- B8 BaO: DFT-LDA mean electron mass 0.49 m_e; vs measured: BaO (phase not stated): electron mass 0.59 m_e (600 K, Hall mobility)
- Pb₅GeO₈ [P1̄]: vdW-DF-cx (remark: doubtful) mean electron mass 1.36 m_e
- C₄H₆O₂ [Fdd2], at 8 GPa: rVV10 mean electron mass 1.40 m_e
- Mg₃Cd₂Zn₃O₈ [Cm], at 12 GPa: DFT (PBEsol) mean electron mass 0.22 m_e
- PbCO₃ [Pmmn], at 2 GPa: HSE06 hybrid DFT mean electron mass 1.33 m_e
- Na₂InAlSe₄ [I4̄]: r2SCAN meta-GGA mean electron mass 0.26 m_e
- Y₃Ga₃In₂N₈ [P2/m]: LAK mean electron mass 0.23 m_e
- Ba₂FeH₆ [Fm3̄m]: DFT (PBEsol) (remark: doubtful) mean electron mass 1.19 m_e
- TiGa2F8 [C2/m]: HSE06 hybrid DFT (remark: doubtful) mean electron mass 3.15 m_e
- USrO4 [R-3m]: revTPSS (remark: doubtful) mean electron mass 3.63 m_e
- BAlN2 [Pca21], -3% biaxial strain in the (001) plane: DFT-LDA mean electron mass 0.52 m_e
- C₁₂H₁₀As₂Te₂ [P1]: r2SCAN+D3(BJ) mean electron mass 2.16 m_e
- BaSeCl [Immm]: HLE16 (remark: doubtful) mean electron mass 0.58 m_e
- Zn3Y2O6 [R3m]: r2SCAN meta-GGA mean electron mass 0.33 m_e
- In₂CS [P4̄m2]: DFT (PBEsol) (remark: doubtful) mean electron mass 0.05 m_e
- BaCdPCl [R3m]: r2SCAN meta-GGA mean electron mass 0.20 m_e